{"compound": "Cu3Au-type PtCu₃", "method": "MS2", "density of states N(E) averaged over approximately EF ± 0.2 eV [states/eV per atom]": 0.532}
{"compound": "cubic Y₃Si", "space_group": "Pm3̄m", "method": "HSE06 hybrid DFT", "density of states N(E) averaged over approximately EF ± 0.2 eV [states/eV per atom]": 1.064, "average band velocity magnitude at EF [10⁵ m/s]": 3.837}
{"compound": "tetragonal Pt₃Mo", "space_group": "P4/mmm", "method": "MS-PBEl", "density of states N(E) averaged over approximately EF ± 0.2 eV [states/eV per atom]": 0.735, "average band velocity magnitude at EF [10⁵ m/s]": 5.517}
{"compound": "tetragonal Ru₂LaP₂", "space_group": "I4/mmm", "method": "r2SCAN meta-GGA", "remark": "doubtful", "density of states N(E) averaged over approximately EF ± 0.2 eV [states/eV per atom]": 0.525}
{"compound": "monoclinic InSbTe₄", "space_group": "C2/m", "method": "r²SCAN-L", "density of states N(E) averaged over approximately EF ± 0.2 eV [states/eV per atom]": 0.583}
{"compound": "RuPtP", "space_group": "F-43m", "method": "HSEsol", "density of states N(E) averaged over approximately EF ± 0.2 eV [states/eV per atom]": 0.258, "average band velocity magnitude at EF [10⁵ m/s]": 11.04}
{"compound": "tetragonal Zn₂PtSrSi", "space_group": "I4mm", "method": "optB88-vdW", "density of states N(E) averaged over approximately EF ± 0.2 eV [states/eV per atom]": 0.355}
{"compound": "Mg3Ti2Ru", "space_group": "P4/mmm", "system": "on the lattice of Mg3Sc2Ru", "method": "TM", "density of states N(E) averaged over approximately EF ± 0.2 eV [states/eV per atom]": 1.031}
{"compound": "Pt4Pd3Si", "space_group": "I4/mmm", "method": "r2SCAN meta-GGA", "density of states N(E) averaged over approximately EF ± 0.2 eV [states/eV per atom]": 0.961}
{"compound": "InGeSbTe3", "space_group": "P3m1", "system": "on the lattice of InGeGaTe3", "method": "WC", "density of states N(E) averaged over approximately EF ± 0.2 eV [states/eV per atom]": 0.151}
{"compound": "rhombohedral ordered Sn₀.₄Si₀.₄Ge₀.₂", "space_group": "R3m", "method": "DFT (PBEsol)", "density of states N(E) averaged over approximately EF ± 0.2 eV [states/eV per atom]": 0.056}
{"compound": "rhombohedral AlZnNiLa", "space_group": "R3m", "method": "OFR2", "density of states N(E) averaged over approximately EF ± 0.2 eV [states/eV per atom]": 0.815, "average band velocity magnitude at EF [10⁵ m/s]": 3.015}
{"compound": "cubic perovskite FeBaO₃", "method": "rSCAN", "density of states N(E) averaged over approximately EF ± 0.2 eV [states/eV per atom]": 0.135, "spin polarization around the Fermi energy [%]": 64.12, "maximum spin magnetic moment on a single atom [μB]": 3.438}
{"compound": "rhombohedral Ni₂RuGe₄", "space_group": "R3̄m", "method": "DFT (PBEsol)", "density of states N(E) averaged over approximately EF ± 0.2 eV [states/eV per atom]": 0.497, "G_VRH [GPa]": 53.79, "Hill-averaged Young's modulus [GPa]": 143.9, "elastic constant C11 [GPa]": 191.5, "elastic constant C12 [GPa]": 135.6, "elastic constant C13 [GPa]": 102.6}
{"compound": "tetragonal Ag₂AuTi", "space_group": "I4/mmm", "system": "at the lattice parameters of ScAuAg₂", "method": "DFT-LDA", "density of states N(E) averaged over approximately EF ± 0.2 eV [states/eV per atom]": 0.980, "average band velocity magnitude at EF [10⁵ m/s]": 2.384, "spin polarization around the Fermi energy [%]": 25.40, "maximum spin magnetic moment on a single atom [μB]": 0.556}
{"compound": "Ni4AuGa3", "space_group": "P4/mmm", "method": "r2SCAN meta-GGA", "density of states N(E) averaged over approximately EF ± 0.2 eV [states/eV per atom]": 0.550}
{"compound": "trigonal Sc₂LaNC₂", "space_group": "P3̄m1", "method": "DFT-LDA", "density of states N(E) averaged over approximately EF ± 0.2 eV [states/eV per atom]": 0.955}
{"compound": "tetragonal AuRu₂Hf₃", "space_group": "P4/mmm", "method": "HSE06 hybrid DFT", "density of states N(E) averaged over approximately EF ± 0.2 eV [states/eV per atom]": 0.392}
{"compound": "orthorhombic MoTa₂Si₆", "space_group": "C222", "method": "r2SCAN meta-GGA", "density of states N(E) averaged over approximately EF ± 0.2 eV [states/eV per atom]": 0.279}
{"compound": "V4AuAlC2", "space_group": "P-6m2", "method": "HISS", "density of states N(E) averaged over approximately EF ± 0.2 eV [states/eV per atom]": 0.379}
{"compound": "monoclinic In₂PdAgAu₂", "space_group": "C2", "method": "DFT-LDA", "remark": "doubtful: the cells may differ in a second way, such as a distortion that only some of them made, so their differences needn't come from the stated change", "density of states N(E) averaged over approximately EF ± 0.2 eV [states/eV per atom]": 0.306}
{"compound": "hexagonal MnGeN₂", "space_group": "P6₃/mmc", "method": "DFT (PBEsol)", "density of states N(E) averaged over approximately EF ± 0.2 eV [states/eV per atom]": 0.458, "spin polarization around the Fermi energy [%]": 25.08, "G_VRH [GPa]": 103.5, "Hill-averaged Young's modulus [GPa]": 259.9, "elastic constant C11 [GPa]": 261.8, "elastic constant C12 [GPa]": 79.48}
{"compound": "rhombohedral PbGeSi₃", "space_group": "R3m", "method": "HSE06 hybrid DFT", "density of states N(E) averaged over approximately EF ± 0.2 eV [states/eV per atom]": 0.103}
{"compound": "rhombohedral Nb₅Ta₂", "space_group": "R3̄m", "method": "r2SCAN meta-GGA", "density of states N(E) averaged over approximately EF ± 0.2 eV [states/eV per atom]": 1.354}